Simulation summary

## the reaction MoCp2* + O* → Mo(Cp)* + cyclo[CH(O)CHCHCHCH]* on Mo(321)
harmonic transition-state theory on r²SCAN+rVV10//rev-vdW-DF2 results
remark: the same calculation in rev-vdW-DF2 missed its lab check on barriers; the barrier may be far too high, as the path may not begin at the reactant's lowest pose; only an estimate, as no saddle converged
log10(k_f/s⁻¹) at 200 °C, per site at unit coverages: -18.9
log10(k_f/s⁻¹) at 300 °C, per site at unit coverages: -13.2
log10(k_f/s⁻¹) at 400 °C, per site at unit coverages: -9.1
log10 of the backward rate constant in site⁻¹ s⁻¹ at 300 °C and unit coverages: 1.2

## the reaction SiBrI* → SiBr* + I* on Si-terminated TiSi(210) (axes b < c < a)
harmonic transition-state theory on rev-vdW-DF2 results
remark: this method missed its lab check on barriers
log10 k_fwd (s⁻¹) at 200 °C: 11.2
log10 k_fwd (s⁻¹) at 300 °C: 11.5
log10 k_fwd (s⁻¹) at 400 °C: 11.6
log10 of the backward rate constant in site⁻¹ s⁻¹ at 300 °C and unit coverages: 12.5

## the reaction CHCHC* → CHC* + CH* on Si-terminated IrSi(011) (axes b < a < c)
harmonic transition-state theory on r²SCAN+rVV10//rev-vdW-DF2 results
remark: the same calculation in rev-vdW-DF2 missed its lab check on barriers; the barrier may be far too high, as the path may not begin at the reactant's lowest pose
log10 k_fwd (s⁻¹) at 200 °C: -6.4
log10 k_fwd (s⁻¹) at 300 °C: -3.0
log10 k_fwd (s⁻¹) at 400 °C: -0.6
log10 of the backward rate constant in site⁻¹ s⁻¹ at 300 °C and unit coverages: 5.1

## breakdown of Co(CH2CHCH)(CO)3 already adsorbed on Al/Co-terminated CoAl(110) into Co(CO)3* and CH2CHCH*
harmonic transition-state theory on rev-vdW-DF2 results
remark: this method missed its lab check on barriers; the program warned about an electronic state
log10 k_fwd (s⁻¹) at 200 °C: 12.2
log10 k_fwd (s⁻¹) at 300 °C: 12.3
log10 k_fwd (s⁻¹) at 400 °C: 12.3
log10 of the backward rate constant in site⁻¹ s⁻¹ at 300 °C and unit coverages: 11.8